Computed values

| Formula | System | Theory | Remark | Result |
|---|---|---|---|---|
| the aqueous equilibrium [GaF3(H2O)3] + F⁻ ⇌ [GaF4(H2O)2]⁻ + H2O | - | r2SCAN-D4/SMD//B3LYP-D4 with no outer waters | the same calculation in ωB97M-V/SMD missed its lab check; the method's mean absolute error on like measurements is 8.8 log units | log K for binding at 25 °C 15.3 |
| the aqueous equilibrium [TiCl4(H2O)2] + Cl⁻ ⇌ [TiCl5(H2O)]⁻ + H2O | - | LC-ωPBE-D3(BJ)/SMD//B3LYP-D4 with no outer waters | the same calculation in ωB97M-V/SMD missed its lab check; the method's mean absolute error on like measurements is 8.8 log units | log K for binding at 25 °C 6.1 |
| reaction [Al(H2O)6]³⁺ + CHO2⁻ ⇌ [Al(CHO2)(H2O)5]²⁺ + H2O in aqueous solution | ligand, in any protonation state: formate | r2SCAN-D4/SMD//B3LYP-D4 with no outer waters | the same calculation in ωB97M-V/SMD missed its lab check; the method's mean absolute error on like measurements is 8.8 log units | log K for binding at 25 °C 11.9 |
| the aqueous equilibrium [TiF(H2O)5]²⁺ + F⁻ ⇌ [TiF2(H2O)4]⁺ + H2O | - | r2SCAN-D4/SMD//B3LYP-D4 with 12 explicit outer waters | the same calculation in ωB97M-V/SMD missed its lab check; the method's mean absolute error on like measurements is 1.9 log units | log K for binding at 25 °C 5.4 |
| the aqueous equilibrium [Mg(H2O)6]²⁺ + C2O4²⁻ ⇌ [Mg(C2O4)(H2O)4] + 2 H2O | ligand, in any protonation state: oxalate | ωB97M-V/SMD//B3LYP-D4 with 12 explicit outer waters | this method missed its lab check; the method's mean absolute error on like measurements is 1.8 log units | log K for binding at 25 °C 7.5; standard free energy of reaction (ΔG°_r, 25 °C) -42.6 kJ/mol |
| displacement of H2O from [Ga(H2O)6]³⁺ by C2H3N3 to form [Ga(C2H3N3)(H2O)5]³⁺ in aqueous solution | ligand, in any protonation state: 1,2,3-triazole | r2SCAN-D4/SMD//B3LYP-D4 with no outer waters | the same calculation in ωB97M-V/SMD missed its lab check; the method's mean absolute error on like measurements is 8.8 log units | log K for binding at 25 °C 1.4 |
| reaction [Fe(H2O)6]³⁺ + H3SiO4⁻ ⇌ [Fe(H3SiO4)(H2O)5]²⁺ + H2O in aqueous solution | ligand, in any protonation state: silicate | ωB97M-V/SMD//B3LYP-D4 with 12 explicit outer waters | this method missed its lab check; the method's mean absolute error on like measurements is 1.8 log units | log K for binding at 25 °C 9.0; standard free energy of reaction (ΔG°_r, 25 °C) -51.4 kJ/mol |
| reaction of [FeCl2(H2O)4]⁺ with Cl⁻ in water to give dissolved [FeCl3(H2O)3] and H2O | - | r2SCAN-D4/SMD//B3LYP-D4 with 12 explicit outer waters | the same calculation in ωB97M-V/SMD missed its lab check; the method's mean absolute error on like measurements is 1.9 log units | log K for binding at 25 °C 1.9 |
| the aqueous equilibrium [Ni(H2O)6]²⁺ + C7H5O2⁻ ⇌ [Ni(C7H5O2)(H2O)5]⁺ + H2O | ligand, in any protonation state: benzoate | PBE0-D3(BJ)/SMD//B3LYP-D4 with 12 explicit outer waters | the same calculation in ωB97M-V/SMD missed its lab check; the method's mean absolute error on like measurements is 2.2 log units | log K for binding at 25 °C 4.7 |
| [Sn(H2O)5]²⁺ + C3H3N2⁻ = [Sn(C3H4N2)(OH)(H2O)]⁺ + 3 H2O (aqueous) | ligand, in any protonation state: imidazole | PBE0-D3(BJ)/SMD//B3LYP-D4 with no outer waters | the same calculation in ωB97M-V/SMD missed its lab check; the method's mean absolute error on like measurements is 8.8 log units | log K for binding at 25 °C 24.0 |
| [Ni(H2O)6]²⁺ + C3H5O3⁻ = [Ni(C3H5O3)(H2O)4]⁺ + 2 H2O (aqueous) | ligand, in any protonation state: L-lactate | r2SCAN-D4/SMD//B3LYP-D4 with no outer waters | the same calculation in ωB97M-V/SMD missed its lab check; the method's mean absolute error on like measurements is 8.8 log units | log K for binding at 25 °C 7.1 |
| reaction [Ag(H2O)4]⁺ + C2H3N3 ⇌ [Ag(C2H3N3)(H2O)2]⁺ + 2 H2O in water | ligand, in any protonation state: 1,2,4-triazole | ωB97M-V/SMD//B3LYP-D4 with 12 explicit outer waters | this method missed its lab check; the method's mean absolute error on like measurements is 1.8 log units | log K for binding at 25 °C -0.2; standard free energy of reaction (ΔG°_r, 25 °C) 1.1 kJ/mol |
| solution-phase equilibrium C4H13N3 + [Co(H2O)6]²⁺ ⇌ [Co(C4H13N3)(H2O)3]²⁺ + 3 H2O (solvent: water) | ligand, in any protonation state: diethylenetriamine | PBE0-D3(BJ)/SMD//B3LYP-D4 with no outer waters | the same calculation in ωB97M-V/SMD missed its lab check; the method's mean absolute error on like measurements is 8.8 log units | log K for binding at 25 °C 20.0 |
| [Ni(H2O)6]²⁺ + NH2OH ⇌ [Ni(NH2OH)(H2O)5]²⁺ + H2O in water | ligand, in any protonation state: hydroxylamine | LC-ωPBE-D3(BJ)/SMD//B3LYP-D4 with no outer waters | the same calculation in ωB97M-V/SMD missed its lab check; the method's mean absolute error on like measurements is 8.8 log units | log K for binding at 25 °C 4.1 |
| the aqueous equilibrium [FeF3(H2O)3] + F⁻ ⇌ [FeF4(H2O)2]⁻ + H2O | - | PBE0-D3(BJ)/SMD//B3LYP-D4 with no outer waters | the same calculation in ωB97M-V/SMD missed its lab check; the method's mean absolute error on like measurements is 8.8 log units | log K for binding at 25 °C 15.6 |
| [Al(H2O)6]3+ + Cl- = [AlCl(H2O)5]2+ + H2O (aqueous) | - | LC-ωPBE-D3(BJ)/SMD//B3LYP-D4 with no outer waters | the same calculation in ωB97M-V/SMD missed its lab check; the method's mean absolute error on like measurements is 8.8 log units | log K for binding at 25 °C 8.1 |